Calculated properties

When a surface Si atom (bonded to H, 3 Co and 2 Si; level with the adsorbate-free surface's top heavy atom) beside reacted SiH4 (split into SiH3 (on Co) and H (on Co and Si)) on bare CoSi2(111), ending in a Si-Co-Si trilayer (coverage 0.91 per nm²) is calculated with PBEsol ΔSCF on r²SCAN+rVV10 geometries (remark: its lab check passed, but had no case like this; other products may be lower), the Si 2p3/2 core-electron binding energy (CEBE) from EF on a scale anchored to one measured line is 99.28 eV and the EB(Si 2p3/2) − EB(substrate Si 2p3/2) is -0.30 eV.

When a surface Si atom (bonded to 2 F and 2 Si; 1.5 Å below the adsorbate-free surface's top heavy atom) beside reacted GaMe3 (split into C2H6Ga (on Si) and CH3 (on Si)) on Si(100)-(2×1), with one F on each dimer atom (coverage 0.85 per nm²) is calculated with PBEsol ΔSCF on r²SCAN+rVV10 geometries (remark: its lab check passed, but had no case like this; other products may be lower), the Si 2p3/2 BE (vs. E_vac of the adsorbate-free surface, one-point calibration to experiment) is 107.92 eV and the EB(Si 2p3/2) − EB(substrate Si 2p3/2) is 2.28 eV.

When a surface Si atom (bonded to 4 Ni, and to S of the adsorbate; level with the adsorbate-free surface's top heavy atom) beside reacted MeSH (split into CH3S (on Si) and H (on Si)) on NiSi(010) (clean surface, Pnma indexing, b = shortest axis) (coverage 0.89 per nm²) is calculated with RPBE ΔSCF on r²SCAN+rVV10 geometries (remark: its lab check passed, but had no case like this; the thin slab distorts; the surface is metastable, as it has a lower form; other products may be lower), the Si 2p3/2 core-electron binding energy (CEBE) from EF on a scale anchored to one measured line is 99.54 eV and the EB(Si 2p3/2) − EB(substrate Si 2p3/2) is -0.14 eV.

When a Si atom (in C2H6O2Si; bonded to 2 O, and to O of the surface) of the adsorbed product of the step O-Si(nPr)(OMe)2* + H → O-Si(OMe)2* + C3H8 (earlier: Si(nPr)(OMe)3 binds at O-H and loses OMe as MeOH) on (101) face of alpha-cristobalite SiO2 carrying 4.9 hydroxyls per square nanometre as single silanols (coverage 0.61 per nm²) is calculated with HSE06 ΔSCF on r²SCAN+rVV10 geometries (remark: its lab check passed, but had no case like this; the product may have lower forms), the Si 2p3/2 BE (vs. E_vac of the adsorbate-free surface, one-point calibration to experiment) is 108.44 eV and the EB(Si 2p3/2) − EB(substrate Si 2p3/2) is -0.25 eV.

When a Si atom (bonded to 3 Cl and Si, and to O and Ru of the surface) of intact adsorbed Si2Cl6 on Ru(0001) with a quarter monolayer of atomic oxygen adsorbed at hcp hollows in a (2×2) arrangement (coverage 0.99 per nm²) is calculated with r²SCAN ΔSCF on r²SCAN+rVV10 geometries (remark: its lab check passed, but had no case like this; at best metastable, as a reacted form is lower), the Si 2p3/2 core-electron binding energy (CEBE) from EF on a scale anchored to one measured line is 101.39 eV.

When a surface Si atom (bonded to 3 C, and to O of the adsorbate; level with the adsorbate-free surface's top heavy atom) beside reacted H2O2 (split into OH (with H from the slab, on Si) and H2O (with no bond to the surface)) on Si-face 4H-SiC(0001) with 1 ML of H in on-top sites (coverage 1.02 per nm²) is calculated with HSE06 ΔSCF on r²SCAN+rVV10 geometries (remark: other products may be lower), the Si 2p3/2 BE (vs. E_vac of the adsorbate-free surface, one-point calibration to experiment) is 105.91 eV and the EB(Si 2p3/2) − EB(substrate Si 2p3/2) is 0.27 eV.

We ran HSE06 ΔSCF on r²SCAN+rVV10 geometries on a surface Si atom (bonded to O, Si and Ge, and to O of the adsorbate; 1.5 Å below the adsorbate-free surface's top heavy atom) beside reacted CO2 (inserted into a surface Ge-Si bond) on (100) surface of Si0.5Ge0.5 with each dimer capped by OH at silicon and H at germanium, the groups alternating sides along the row (coverage 0.82 per nm²) (remark: one random arrangement of the alloy; other products may be lower) and found that its Si 2p3/2 BE (vs. E_vac of the adsorbate-free surface, one-point calibration to experiment) is 105.51 eV and its EB(Si 2p3/2) − EB(substrate Si 2p3/2) is 1.77 eV.

We ran PBEsol ΔSCF on r²SCAN+rVV10 geometries on a surface Si atom (bonded to 3 N, and to Si of the adsorbate; 1.4 Å below the adsorbate-free surface's top heavy atom) beside reacted SiCl2 (turned into Cl2H2NSi (with NH2 from the slab, on Si)) on (0001) face of beta-Si3N4 bearing 6.0 NH2 and 6.0 NH species per square nanometre (coverage 0.67 per nm²) (remark: its lab check passed, but had no case like this; other products may be lower) and found that its Si 2p3/2 BE (vs. E_vac of the adsorbate-free surface, one-point calibration to experiment) is 104.48 eV and its EB(Si 2p3/2) − EB(substrate Si 2p3/2) is -0.07 eV.

When a Si atom (in C3H9Si; bonded to 3 C, and to O of the surface) of the adsorbed product of the step O-H* + SiMe3(NMe2) → O-SiMe3* + HNMe2 on amorphous Al2O3 with 7.2 OH groups/nm² (coverage 0.90 per nm²) is calculated with r²SCAN ΔSCF on r²SCAN+rVV10 geometries (remark: its lab check passed, but had no case like this; one small patch, and a learned potential made the glass; the surface is metastable, as it has a lower form; the product may have lower forms), the Si 2p3/2 BE (vs. E_vac of the adsorbate-free surface, one-point calibration to experiment) is 105.22 eV.

We ran RPBE ΔSCF on r²SCAN+rVV10 geometries on a Si atom (bonded to 2 H and 2 Cl) of gaseous dichlorosilane (SiH2Cl2) (isolated molecule) and found that its Si 2p3/2 photoelectron peak position on a vacuum-referenced binding-energy scale calibrated with one experimental line is 108.69 eV and its Si 2p3/2 binding energy shift relative to Si bonded to 4 H in gas-phase SiH4 is 1.59 eV.

When a surface Si atom (bonded to 3 Si and 4 Ti, and to C of the adsorbate; 0.1 Å above the adsorbate-free surface's top heavy atom; one of 2 alike) beside intact adsorbed thiophene on bare, unpassivated (001) surface of the C54 polymorph of TiSi2 (coverage 0.64 per nm²) is calculated with r²SCAN ΔSCF on r²SCAN+rVV10 geometries (remark: its lab check passed, but had no case like this; the thin slab distorts; the surface is metastable, as it has a lower form), the Si 2p3/2 core-electron binding energy (CEBE) from EF on a scale anchored to one measured line is 99.27 eV, the EB(Si 2p3/2) − EB(substrate Si 2p3/2) is 0.30 eV, the initial-state contribution to the Si 2p3/2 core-level shift relative to the substrate peak is 0.25 eV and the final-state contribution to the Si 2p3/2 core-level shift relative to the substrate peak is 0.05 eV.

When a Si atom (bonded to 4 N) of gaseous tetrakis(isocyanato)silane (Si(NCO)4) (isolated molecule) is calculated with r²SCAN ΔSCF on r²SCAN+rVV10 geometries, the Si 2p3/2 photoelectron peak position on a vacuum-referenced binding-energy scale calibrated with one experimental line is 109.83 eV, the Si 2p3/2 binding energy shift relative to Si bonded to 4 H in gas-phase SiH4 is 2.73 eV, the initial-state contribution to the Si 2p3/2 core-level shift relative to Si bonded to 4 H in gas-phase SiH4 is 3.10 eV and the final-state term of ΔBE(Si 2p3/2) vs. gas-phase SiH4 (reference Si bonded to 4 H) is -0.37 eV.